HSE06 on r²SCAN+rVV10 geometries run on polar orthorhombic (Pca21) Hf₀.₅Zr₀.₅O₂ with Al on 6.25% of the cation sites and F on 3.12% of the anion sites, zero stress, single Hf₁₅Zr₁₅Al₂O₆₂F₂ SQS, lowest-energy unconstrained switching path found, 32 f.u. reversed (remark: not checked against measurements) finished: switching barrier = 43.8 meV per formula unit
r²SCAN+rVV10 run on polar orthorhombic (Pca21) HfO2 with Gd on 6.25% of the cation sites and F on 3.12% of the anion sites, stress-free, one quasi-random Hf30Gd2O62F2 cell, uniform polarization reversal with oxygen crossing the cation planes, through Pbcm (remark: not checked against measurements) finished: switching barrier = 168.1 meV per formula unit, energy of the reversed state relative to the start, with the dopants left in place = 6.8 meV per formula unit, spontaneous polarization (half the charge switched along c) = 66.8 μC/cm²
DFT (r2SCAN) run on polar orthorhombic (Pca21) Hf₀.₅Zr₀.₅O₂ with Sc on 6.25% of the cation sites and H on 3.12% of the anion sites, stress-free cell, one SQS of composition Hf₁₅Zr₁₅Sc₂O₆₂H₂, uniform +P to -P reversal, polar ↔ spacer layers (remark: not checked against measurements; another path to the same state is lower) finished: switching barrier = 79.5 meV per formula unit
DFT (r2SCAN) run on HfO₂ (orthorhombic, Pca21, polar) with 3.12% of the anions replaced by Se, polarization flipped uniformly in a stress-free Hf₃₂O₆₂Se₂ cell, polar layers and nonpolar spacers trading roles (remark: not checked against measurements) finished: switching barrier = 65.7 meV per formula unit, energy of the reversed state relative to the start, with the dopants left in place = 41.7 meV per formula unit, spontaneous polarization (half the charge switched along c) = 54.9 μC/cm²